formula	symmetry	case	method	remark	result
reaction Si2Cl6* → 2 SiCl3* on Ni-terminated δ-Ni2Si(100) (axes b < a < c) precovered with 1.9 CH2CHCH2 per nm²	-	1.05 nm² of surface per periodic cell	rev-vdW-DF2	this method missed its lab check on clean surfaces' barriers; the barrier may be too high, as the path starts above the reactants' lowest state; the layer rearranges into a higher form than its reference, and a lower one may exist	activation barrier from the adsorbed reactant 1.59 eV; energy of the transition state relative to the gas-phase reactant 0.56 eV
SnSSe/SnS2 heterobilayer (top/bottom) in AbC/AcB stacking, upper layer Se-Sn-S bottom to top	-	stacking written from the bottom layer up, anion sites capitalized, lattice mismatch fully accommodated by strain	HSE06 on r²SCAN+rVV10 geometries	not checked against measurements	valence band maximum relative to the vacuum above (at Γ) -6.778 eV; share of the valence band maximum on layer 1 from the bottom 0.00 %; share of the valence band maximum on layer 2 from the bottom 100 %; conduction band minimum relative to the vacuum above (at M) -5.336 eV; share of the conduction band minimum on layer 1 from the bottom 72 %; share of the conduction band minimum on layer 2 from the bottom 28 %
gas-phase dissociative ionization e⁻ + Al(OH)(Me-amd)2 → Al(Me-amd)2 + OH⁺ + 2 e⁻	-	Me-amd: N,N'-dimethylacetamidinato	B2GP-PLYP-D3(BJ)//ωB97X-D3(BJ)	not checked against measurements	thermochemical threshold energy at 0 K 18.60 eV
HCOOH adsorbed on the Mo(110) surface precovered with 6.2 × 10^14 O atoms/cm²	-	1.12 nm² of surface per periodic cell	rev-vdW-DF2	-	work function change on adsorption -0.23 eV
a-InGaZnO4 at a low density of 4.75 g/cm³	-	O atom (neighbours Ga at 1.82 Å (which has 4 O), Zn at 1.95 Å (4 O), In at 2.02 Å (6 O), In at 2.61 Å (6 O); 3.82 Å from the defect) at an O vacancy (charge +2; the missing O was bonded to 1 In, 1 Ga and 1 Zn; nearest metals Zn at 2.3 Å, In at 3.3 Å, Ga at 3.3 Å and In at 3.6 Å)	r²SCAN with half a core hole	such values missed their lab check; a learned potential made the glass	shift of the onset of the O K-edge absorption (relative to the same atom without the defect) 0.28 eV; shift of the centroid of the O K-edge absorption (relative to the same atom without the defect) 0.05 eV
GaN	-	substitutional Fe on the Ga site next to substitutional Li on the Ga site (Fe_{Ga}–Li_{Ga}), charge 0, spin 5/2, about C1 symmetry, nucleus: Li with 4 N at 1.93 to 2.30 Å, part of the defect, 3.17 Å from the atom with the most spin	DFT-HSE06	the ground state is unsure; may be spin-contaminated	principal ⁷Li hyperfine value (smallest in size) -0.07 MHz; principal ⁷Li hyperfine value (middle in size) 0.60 MHz; principal ⁷Li hyperfine value (largest in size) -1.97 MHz
Si–O bond cleavage in SiF3-OSi(OH)3 (a cluster model of SiO2) by HF in aqueous solution	-	A-type (associative) path, +1 explicit H2O, 1 M etchant	ωB97M-V/SMD//B3LYP-D4	this method missed its lab check; no saddle was found, so a constrained structure stands in for it	electronic energy of the third transition state relative to the separated reactants (Si-O breaks) -4.9 kJ/mol
MgO	-	substitutional N on the O site (N_{O}), M_tot = 1 μ_B at q = +4, M_tot = 0 μ_B at q = +3	DFT-r2SCAN	it has rearranged away from the named sites; the spin is unsure; an unsure charge correction; one charge would lose its carrier to a band; this method missed its lab check	transition level above valence band (+4/+3) -0.61 eV; transition level below conduction band (+4/+3) 6.30 eV
4H-SiC	P63mc	substitutional P on the Si site next to substitutional vanadium on the Si site, 4H polytype, charge 0, spin 1, on the quasi-cubic site of Si and the quasi-cubic site of Si, about C1 symmetry, nucleus: Si with 4 C at 1.83 to 1.93 Å, 3.08 Å from the atom with the most spin	DFT-HSE06	-	net spin on the atom (in its Voronoi cell) 0.009 electrons; net s spin on the atom (in its PAW sphere) 0.004 electrons; net p spin on the atom (in its PAW sphere) 0.004 electrons; net d spin on the atom (in its PAW sphere) -0.001 electrons
CH3CH* + O* → CH3C* + OH* on Pt(111)	-	-	harmonic transition-state theory on r²SCAN+rVV10//rev-vdW-DF2	the same calculation in rev-vdW-DF2 missed its lab check on barriers; the path may rise further; only an estimate, as no saddle converged	log10 of the forward rate constant in s⁻¹ (200 °C, per site at unit coverages) -0.7; log10 of the forward rate constant in s⁻¹ (300 °C, per site at unit coverages) 1.6; log10 of the forward rate constant in s⁻¹ (400 °C, per site at unit coverages) 3.3; log10 of the backward rate constant in s⁻¹ (300 °C, per site at unit coverages) -5.7
N_O near the a-SiO2/a-InGaZnO4 interface	-	layer: amorphous InGaZnO4, distance from interface 1: 3.0 Å, bonded atoms: 1 Ga + 1 In + 2 Zn	DFT-HSE06	one site in one model; a metastable level; includes a wider rearrangement of the stack; not converged with the cell's size; its depth differs with its charge; this method missed its lab check	transition level above valence band of amorphous InGaZnO4 (+2/+1) 1.24 eV; transition level below conduction band of amorphous InGaZnO4 (+2/+1) 1.39 eV; transition level above valence band of amorphous SiO2 (+2/+1) 1.61 eV; transition level below conduction band of amorphous SiO2 (+2/+1) 5.86 eV
amorphous 5:1:3 indium-gallium-zinc oxide	-	random atom, undefected	LAK ΔSCF on r²SCAN geometries	not checked against measurements; a learned potential made the glass	core-level Ga 2p binding-energy shift (relative to its element's mean in the defect-free film, mean over 12 sites) -0.08 eV; core-level Ga 2p binding-energy shift (relative to its element's mean in the defect-free film, lowest of 12 sites) -0.53 eV; core-level Ga 2p binding-energy shift (relative to its element's mean in the defect-free film, highest of 12 sites) 0.33 eV; scatter (1σ) of the core-level Ga 2p binding-energy shift (over 12 sites) 0.26 eV; core-level In 3d binding-energy shift (relative to its element's mean in the defect-free film, mean over 12 sites) -0.05 eV; core-level In 3d binding-energy shift (relative to its element's mean in the defect-free film, lowest of 12 sites) -0.41 eV
non-crystalline Ga-Zn oxide of metal composition Ga:Zn = 1:5	-	O atom (bonded to 4 Zn; to 5 Zn without the defect; 2.85 Å from the defect) at an O vacancy with one H 2.6 Å away (charge -1; as H on metal; the missing O was bonded to 1 Ga and 2 Zn; the metals nearest to the vacant site are Zn at 1.4 Å, Zn at 1.5 Å, Zn at 1.8 Å, Ga at 2.5 Å and Zn at 2.9 Å)	DFT-r2SCAN	not checked against measurements; a learned potential made the glass; it may ionize in a larger cell; metals trap two of the electrons, and in HSE06 such forms are almost never as stable as charge +1; without the cell's charged background, about 0.2 eV higher per unit of positive charge; with the core hole its sign may differ	initial-state O 1s binding-energy shift (relative to its element's mean in the defect-free film) -0.14 eV; initial-state O 1s binding-energy shift (relative to the same atom without the defect) -0.32 eV
the reaction Rh(acac)(cod)* → Rh(acac)* + cod* on Rh(111) precovered with 4.5 C2H5 per nm²	-	1.57 nm² cell, acac: acetylacetonate, cod: 1,5-cyclooctadiene	harmonic transition-state theory on optB88-vdW//rev-vdW-DF2	the same calculation in rev-vdW-DF2 missed its lab check on clean surfaces' barriers; may be too fast, as any rise to the separated fragments isn't counted	log10 of the forward rate constant in s⁻¹ (200 °C) -13.7; log10 of the forward rate constant in s⁻¹ (300 °C) -8.9; log10 of the forward rate constant in s⁻¹ (400 °C) -5.6; log10 of the reaction probability per collision from the gas (300 °C, if the layer doesn't block it) -18.1
gas-phase ligand-exchange reaction GeCl4 + SiF4 → GeCl3F + SiClF3	-	-	PW6B95-D3(BJ)//ωB97X-D3(BJ)	not checked against measurements	reaction enthalpy at 298 K 59.9 kJ/mol
h-BN	P63/mmc	Mg on B's site, net spin 2 μB at charge +1 and 1 μB at charge 0	DFT-HSE06	it has rearranged away from the named sites	mass-weighted displacement ΔQ between the charge states (+1/0) 1.45 amu^½ Å; largest displacement of an atom between the charge states (+1/0) 0.16 Å
TiAlN2	I41/amd	Bi diffusing by the vacancy mechanism, ordered-alloy cell, substitutional defect at N as a complex with a N monovacancy	PBEsol on r²SCAN geometries	not checked against measurements	solute-vacancy binding energy (positive if they attract) 1.01 eV
α-Al2O3	R-3c	substitutional Pt on the Al site (Pt_{Al}), charge 0, spin 1/2, about C1 symmetry, nucleus: O with 3 Al at 1.84 to 1.99 Å and 1 Pt at 2.00 Å, 2.0 Å from the atom with the most spin, mean of 2 alike	PBEsol on HSE06 geometries	-	isotropic ¹⁷O hyperfine coupling a -10.2 MHz; axial ¹⁷O hyperfine coupling b (A∥ = a + 2b) -3.20 MHz; quadrupole coupling eQVzz/h of ¹⁷O -5.02 MHz; net spin on the atom (in its Voronoi cell) 0.017 electrons
amorphous SiO2 with 4.1 F per nm²	-	etch step (*O)SiF3 + CF3(g) → *O• + SiF3(CF3)(g) (CF3• breaking the last Si-O back bond, from the Si side; once the site has reacted with 2 HF), at a site where one Si atom starts bonded to F at 1.56, F at 1.57, F at 1.57, O at 1.60 Å, 1.45 nm² cell	transition-state theory on rev-vdW-DF2//r²SCAN+rVV10	r2SCAN+rVV10 missed its lab check on barriers; a lower path may exist; one patch of a glass that a learned potential made; one site of one small amorphous model; semilocal DFT tends to lower or remove radicals' barriers; the products lie above the transition state; the surface is metastable, as it has a lower form	log10 of the rate of crossing the barrier in s⁻¹ (from the gas at 1 Torr, per free site, 25 °C) -43.4; log10 of the rate of crossing the barrier in s⁻¹ (from the gas at 1 Torr, per free site, 250 °C) -24.7; log10 of the rate of crossing the barrier in s⁻¹ (from the gas at 1 Torr, per free site, 600 °C) -14.6; log10 of the rate constant of crossing the barrier in s⁻¹ (from the adsorbed state, 25 °C) -34.7
Si	Fd-3m	interstitial K at the perfect 60° dislocation, Burgers vector 1/2⟨110⟩, line along ⟨110⟩, glide plane (111), core structure: glide set, with a 5/7 ring and its core atoms paired along the line, one defect per 15.4 Å of line	dielectric-dependent r²SCAN hybrid on r²SCAN geometries	the same calculation in r2SCAN missed its lab check	binding energy to the dislocation (positive if they attract, charge +1) 4.52 eV
monoclinic HfO2	P21/c	W on Hf's site next to a vacancy of Hf, charge -3, spin 1/2, about C1 symmetry	r²SCAN on HSE06 geometries	-	net spin on all the Hf atoms 0.06 electrons; net spin on all the O atoms 0.24 electrons; net spin on all the W atoms 0.71 electrons
Zn at the Σ27 (115)[1-10] symmetric tilt grain boundary in fcc Cu	-	substituting for Cu 2.0 Å from the boundary plane, one solute atom per 1.00 nm²	DFT-r2SCAN	this method missed its lab check	segregation energy from a substitutional site in bulk Cu (negative if bound) -0.03 eV
bixbyite In2O3	Ia-3	Sn on In's site next to Zn on In's site, in its lowest form at each charge	DFT-r2SCAN	not checked against measurements	relaxation volume (charge 0) -6.3 Å³; slope of the formation energy with tensile biaxial strain in the (001) plane (charge 0, minimum over orientations) 65 meV/%; slope of the formation energy with tensile biaxial strain in the (001) plane (charge 0, maximum over orientations) 69 meV/%; slope of the formation energy with tensile strain under uniaxial stress along [110] (charge 0, minimum over orientations) 7 meV/%; slope of the formation energy with tensile strain under uniaxial stress along [110] (charge 0, maximum over orientations) 40 meV/%
non-crystalline Ga-Zn oxide of metal composition Ga:Zn = 1:1	-	O atom (bonded to 1 Ga and 2 Zn; 3.15 Å from the defect) at an O vacancy holding one H (charge -1; as H on metal; the missing O was bonded to 1 Ga and 3 Zn; nearest metals Zn at 1.7 Å, Zn at 1.9 Å, Ga at 2.2 Å, Zn at 2.6 Å and Ga at 3.2 Å)	DFT-r2SCAN	such values missed their lab check; a learned potential made the glass; metals trap two of the electrons	quadrupole coupling C_Q of ¹⁷O 4.67 MHz; field-gradient asymmetry η 0.73
O-substituted 3C-SiC (F-43m) at a doping level of 1.5×10²¹ atoms/cm³ (3.12% of Si lattice positions)	-	neutral dopant superlattice, r2SCAN cell parameters of the undoped host, mm2 (C2v) symmetry at the dopant, SOC excluded	TASK on r²SCAN geometries	not checked against measurements	computed band gap of the undoped host 1.990 eV
orthorhombic antipolar HfO2 (space group No. 61, Pbca) containing calcium on 6.25% and tantalum on 12.5% of its cation sites	-	σ = 0, single SQS configuration, Hf26Ta4Ca2O64	r²SCAN+rVV10	not checked against measurements	shortest edge of the pseudocubic cell 4.990 Å; middle edge of the pseudocubic cell 5.053 Å; longest edge of the pseudocubic cell 5.221 Å
Ge	-	S-vacancy complex (S_{Ge}–V_{Ge}), at the measured lattice, charge -1, spin 1/2, about Cs symmetry, nucleus: Ge with 4 Ge at 2.45 to 2.46 Å, 4.28 Å from the atom with the most spin, mean of 2 alike	DFT-HSE06	probably depends on the cell's size; sensitive to the k-mesh; the isotropic part lacks core polarization	principal ⁷³Ge hyperfine value (smallest in size) -3.70 MHz; principal ⁷³Ge hyperfine value (middle in size) -3.82 MHz; principal ⁷³Ge hyperfine value (largest in size) -7.54 MHz
interstitial H in amorphous In-Sn-Zn oxide (In:Sn:Zn = 3:1:2)	-	mean over 5 sites with 2 In around the site	DFT-HSE06	a learned potential made the glass; not checked against measurements; in r2SCAN it would probably ionise first at some sites; a larger cell would probably lower r2SCAN's barrier at some sites	lowest single-hop barrier (charge -1, H moves among the metals) 0.97 eV
cubic Y2O3	Ia-3	substitutional F on the O site next to substitutional N on the O site (F_{O}–N_{O}), charge +1, spin 1/2, about C1 symmetry, nucleus: Y with 5 O at 2.21 to 2.32 Å and 1 N at 2.48 Å, 2.48 Å from the atom with the most spin	PBEsol on HSE06 geometries	-	net spin on the atom (in its Voronoi cell) 0.031 electrons
polar Pca2₁ phase of Hf0.75Zr0.25O2 with 12.5 cat.% Sc and compensating vacancies on 3.12% of O sites	-	zero external stress, one special quasi-random Hf21Zr7Sc4O62 cell, domain-wall-free switching with interchange of the spacer and polar layers	HSE06 on r²SCAN+rVV10 geometries	-	computed band gap (at the transition state) 5.54 eV
H* on Br-precovered, Si-terminated tetragonal MoSi2(112) (6.5 Br/nm²)	-	1.24 nm² of surface per periodic cell	rev-vdW-DF2	the surface itself rearranges; the layer has a lower arrangement that the search missed	shortest bond from adsorbate H to surface Mo 1.75 Å
AbC CaB-derived PtSSe/PtSe2 bilayer with the upper PtSSe layer translated by 5/12 of the long diagonal, S-Pt-Se from the bottom	-	strain-matched to a common lattice, stacking letters run upward with anion sites capitalized, AbC AbC falls at 1/3	r²SCAN+rVV10	not checked against measurements	energy relative to AbC AbC stacking 23.96 meV per unit cell; interlayer spacing between the facing atomic planes 2.899 Å; electrostatic potential step (vacuum above minus below) 509.1 mV